Calculated properties

Compound  Symmetry  Method  Incompressibility [GPa]
BiCu3S4  Pmn21  r2SCAN meta-GGA  74